Calculated properties

formula; space group; case; theory; result
CuAl2-type Ta2Ni; I4/mcm; +3% biaxial strain in the (001) plane, other dimensions held; DFT (r2SCAN); "density of states N(E) averaged over approximately EF ± 0.2 eV 0.883 states/eV per atom; strain energy 44.60 meV atom⁻¹; mean biaxial stress (tension positive) 14.39 GPa"
W2B; I4/mcm; -; SCAN+rVV10; density of states N(E) averaged over approximately EF ± 0.2 eV 0.518 states/eV per atom
NbMoRh2Al4; P-4m2; -; DFT (r2SCAN); density of states N(E) averaged over approximately EF ± 0.2 eV 0.672 states/eV per atom
TaNb₃Mo₄; Pmm2; -; hybrid DFT (HSE06); density of states N(E) averaged over approximately EF ± 0.2 eV 0.774 states/eV per atom
Sr2Mg2HfScPt4; C222; -; DFT-PBEsol; density of states N(E) averaged over approximately EF ± 0.2 eV 0.469 states/eV per atom
Nb₃Mn; Cmmm; -; AM05; "density of states N(E) averaged over approximately EF ± 0.2 eV 1.069 states/eV per atom; average band velocity magnitude at EF 3.792 10⁵ m/s"
NbRuIrMo; Pmmm; on the lattice of NbRuIrCo; hybrid DFT (HSE06); "density of states N(E) averaged over approximately EF ± 0.2 eV 0.744 states/eV per atom; average band velocity magnitude at EF 6.585 10⁵ m/s"
B19 VPt; Pmma; -; r2SCAN+SOC; "density of states N(E) averaged over approximately EF ± 0.2 eV 0.941 states/eV per atom; average band velocity magnitude at EF 3.231 10⁵ m/s"
Al₃GaN₂As₂; Amm2; -; vdW-DF2; density of states N(E) averaged over approximately EF ± 0.2 eV 0.138 states/eV per atom
Ti3Mo3Ge2Si; P-62m; -; DFT (LDA); density of states N(E) averaged over approximately EF ± 0.2 eV 0.850 states/eV per atom
AgZn₂; P-3m1; -; hybrid DFT (HSE06); "density of states N(E) averaged over approximately EF ± 0.2 eV 0.222 states/eV per atom; average band velocity magnitude at EF 13.29 10⁵ m/s"
YHf₂B₆; P6/mmm; -; DFT (LDA); density of states N(E) averaged over approximately EF ± 0.2 eV 0.167 states/eV per atom